Computed values

PBEsol ΔSCF on r²SCAN+rVV10 geometries gives a Zr atom (bonded to 4 N, and to 2 O of the surface) of intact adsorbed Zr(NEtMe)4 on clean monoclinic ZrO2(-111) surface (adsorbate coverage of 0.75 per nm²) (remark: its lab check passed, but had no case like this; less sure for a transition metal in a compound) a zirconium 3d5/2 core-electron binding energy shift (ΔCEBE) from the same level in the substrate of -1.05 eV.
HSE06 on r²SCAN geometries gives an O atom (bonded to 4 In; 2.76 Å from the defect) at an O vacancy holding one H (charge -1; as H on metal; the missing O was bonded to 4 In; nearest metals In at 2.1 Å, In at 2.1 Å, In at 2.5 Å, In at 2.6 Å and In at 2.8 Å) in amorphous InGaZnO_x (In/Ga/Zn molar ratio 3/1/1) (remark: such values missed their lab check; a learned potential made the glass; it may ionize in a larger cell; metals trap two of the electrons, and in HSE06 such forms are almost never as stable as charge +1) a ¹⁷O NMR quadrupolar coupling parameter C_Q of -3.03 MHz.
DFT (r2SCAN) predicts that interstitial H in amorphous In-La oxide (In:La = 5:1) (charge -1, with H bonded to In at 1.79 Å, In at 2.11 Å, La at 2.64 Å, and 2.34 Å from the nearest O) (remark: a learned potential made the glass; this method's wavenumbers just missed their lab check) has a maximum harmonic vibrational wavenumber of H of 1594 1/cm and a Bader charge of the hydrogen atom of -0.43 e.
rev-vdW-DF2 gives the reaction MoBr4(g) + NH3(g) → MoN(s) + 2 Br2(g) + 3/2 H2(g) (remark: this method missed its lab check, putting depositions too far uphill) an electronic energy change of the reaction, ΔE of 2.29 eV, a free energy of reaction, ΔGr, at 200 °C and a partial pressure of 1 bar for each gas of 1.39 eV, a free energy of reaction, ΔGr, at 300 °C and a partial pressure of 1 bar for each gas of 1.27 eV and a free energy of reaction, ΔGr, at 400 °C and a partial pressure of 1 bar for each gas of 1.15 eV.